Simulation summary

crystal, symmetry, system, functional, remark, result
MFM capacitor of tetragonal (P4mm) KNbO₃ (001) with its Ru-terminated RuAl(001) top and bottom electrodes shorted, -, "16 cation planes thick, ending in NbO₂ below and KO above, CsCl-type RuAl strained to fit the film, abrupt single-domain model, polarized toward the top interface", r2SCAN+rVV10, "the same calculation in HSE06 missed its lab check; the electrode is strained by up to 5.8%; sensitive to the k-mesh; carriers spilled into the film in r2SCAN+rVV10, so barriers and fields reflect a pinned band edge, not the interface", electron SBH at the interface on the tail side of the polarization vector 0.49 eV; electron injection barrier at the electrode to which the polarization points -0.28 eV; hole injection barrier at the electrode from which the polarization points away 1.48 eV; hole Schottky barrier height with polarization pointing toward the interface 2.25 eV
clean (101̄0) surface of AlN, -, "C atom (bonded to O and W, and to N of the surface; C-O 1.33 Å, C-W 2.22 Å, C-surface N 1.35 Å) of intact adsorbed W(CO)6, surface coverage 1.08 nm⁻²", r2SCAN on r2SCAN+rVV10 geometries, "at best metastable, as a reacted form is lower; a bond of the surface opens", ground-state q_Bader(C) 1.04 e
"HfO₂:Lu (Pca2₁, 6.25% cation-site substitution, 1.56% of O sites vacant for charge balance)", -, "on a (111) polar-phase template at +2% epitaxial strain, in its own energetically favored orientation, one Hf₃₀Lu₂O₆₃ quasirandom configuration", HSE06 on r2SCAN+rVV10 geometries, not checked against measurements, "highest occupied energy level vs. that of the ferroelectric Pca2_1 film, aligned on the anions 0.00 eV; conduction-band-minimum shift from the polar Pca21 film's value, anion-aligned 0.00 eV"
gaseous Cr(tBu-amd)2(C4H6N3) (C4H6N3 has SMILES Cc1n[n-]c(C)n1), -, "from the C2/c crystal, 2 f.u. per primitive cell", r2SCAN on an unrelaxed geometry taken from a crystal, -, "relative energy of S = 1/2, referenced to S = 3/2 103 kJ/mol; relative energy of S = 5/2, referenced to S = 3/2 330 kJ/mol"
"Ir(111), with a quarter layer of O in fcc hollows (2×2)", -, "Si atom (bonded to 3 H and N) of intact adsorbed SiH3(NEt2), coverage 0.98 per nm²", r2SCAN ΔSCF on r2SCAN+rVV10 geometries, "not checked against measurements; at best metastable, as a reacted form is lower", "core-level Si 2p3/2 binding-energy shift (relative to Si bonded to 3 H and N in gaseous SiH3(NEt2), after adding the adsorbate-free surface's work function) -0.14 eV; initial-state part of the Si 2p3/2 shift (relative to Si bonded to 3 H and N in gaseous SiH3(NEt2), after adding the adsorbate-free surface's work function) 1.64 eV; final-state (screening) part of the Si 2p3/2 shift (relative to Si bonded to 3 H and N in gaseous SiH3(NEt2), after adding the adsorbate-free surface's work function) -1.78 eV"
adsorbate-free Ge(100) with tilted dimers in a p(2×2) arrangement, -, "band of the rock of CH3 bonded to N (mixed with the antisymmetric N-C stretch of CH3 bonded to N; the 3rd highest in wavenumber of 3 such; 7 modes per cell) at the reacting site after the step Hf(NMe2)4 → Hf(NMe2)3* + NMe2*, computational cell 1.3 nm² in area", DFT-PBEsol, another conformer than in r2SCAN+rVV10; the product may have lower forms, intensity-weighted average harmonic wavenumber 1032 cm-1
ZnMgO₂, "Pmc2₁, No. 26", "Na in an interstitial position, ordered alloy, at the chemical-potential limit that minimizes the defect formation energy, μ_Na = -0.66 eV referenced to the element", r2SCAN with HSE06 band edges, a lower state may be missing; the host itself is unstable; the chemical potentials are unsure; not checked against measurements, charge-state +1 formation energy (EF at the VB maximum) -1.10 eV; formation energy with the Fermi level at midgap 0.83 eV
an extra Pt atom in amorphous ZrB2, -, "relaxed from the largest voids, mean over sites", PBEsol on r2SCAN geometries, the same calculation in r2SCAN missed its lab check; a learned potential made the glass; single hops understate the barrier to diffusion, "lowest hopping barrier (single jump) 2.33 eV; E_sol at the saddle point of the easiest hop, referenced to bulk Pt 1.40 eV"